Calculations on the (11-21) face of palladium boride (Pd7B3) (No. 186) with r²SCAN yield a surface formation energy of 1.63 J/m2.

With r²SCAN, we obtain for the (321) face of MnGa4 intermetallic (No. 229) a surface formation energy of 1.15 J/m2.

With r²SCAN, we obtain for the (10-1) surface of Hf5NbC6 (C2/m) a surface formation energy of 1.77 J/m2.

Calculations on a (0001)-oriented LiMgCr6GaC3 surface (No. 156) with r²SCAN yield a surface formation energy of 0.70 J/m2.

With r2SCAN+rVV10, we obtain for a (331)-oriented B1 cadmium(II) telluride surface a surface formation energy of 0.42 J/m2.

With r²SCAN, we obtain for a (10-1)-oriented Al2Ge2O7 surface (No. 2) a surface formation energy of 1.29 J/m2.

Calculations on the (110) surface of PdBe (P213) with r²SCAN yield a surface formation energy of 1.76 J/m2.

With r2SCAN+rVV10, we obtain for the (001) face of strontium magnesium oxide (SrMg2O3) (No. 71) a surface formation energy of 1.33 J/m2.

With r²SCAN, we obtain for the (001) face of calcium niobium molybdenum oxide (Ca2NbMoO6) (No. 14) (remark: may be polar) a surface formation energy of 1.39 J/m2.

With PBEsol, we obtain for the (01-15) face of Nb2Mn3Be intermetallic (No. 166) (spin-paired calculation) a surface formation energy of 3.13 J/m2.

Calculations on the (11-3) face of neodymium titanium vanadium oxide (Nd2TiVO6) (No. 14) with r²SCAN yield a surface formation energy of 1.41 J/m2.

Calculations on the (111) face of manganese titanium silicide (Mn2TiSi) (No. 123) with r²SCAN yield a surface formation energy of 1.79 J/m2.

Calculations on the (10-12) face of iron scandium oxide (FeScO3) (No. 194) with r2SCAN+U yield a surface formation energy of 1.43 J/m2.

Calculations on the (111) surface of MgMo3Co4Ge4 (P-43m) (no spin) with r2SCAN+rVV10 yield a surface formation energy of 2.45 J/m2.

With r2SCAN+rVV10, we obtain for the (11-26) face of rubidium mercury phosphide (Rb2HgP) (No. 166) (remark: perhaps lowered by a distortion) a surface formation energy of 0.36 J/m2.

With r2SCAN+rVV10, we obtain for a (100)-oriented FeMoSi2N4F2 surface (No. 8) a surface formation energy of 0.17 J/m2.